gaseous TeCl(NEtMe), name: chloro(ethylmethylamido)tellurium by ωB97M-V//ωB97X-D3(BJ) => Te-centred 5p character of the orbital holding the additional electron in the structurally relaxed anion 68 %, N-centred 2p character of the orbital holding the additional electron in the structurally relaxed anion 18 %, Cl-centred 3p character of the orbital holding the additional electron in the structurally relaxed anion 9 %, RMS radius of the excess-electron orbital in the relaxed anion 2.0 angstrom
gaseous Te(SiH3), name: (silyl)tellurium by ωB97M-V//ωB97X-D3(BJ) => Te-centred 5p character of the orbital holding the additional electron in the structurally relaxed anion 92 %, H-centred 1s character of the orbital holding the additional electron in the structurally relaxed anion 5 %, RMS radius of the excess-electron orbital in the relaxed anion 1.8 angstrom
gaseous Te(OH)(OEt), name: ethoxo(hydroxo)tellurium by ωB97M-V//ωB97X-D3(BJ) => Te-centred 5p character of the orbital holding the additional electron in the structurally relaxed anion 90 %, O-centred 2p character of the orbital holding the additional electron in the structurally relaxed anion 8 %, RMS radius of the excess-electron orbital in the relaxed anion 1.7 angstrom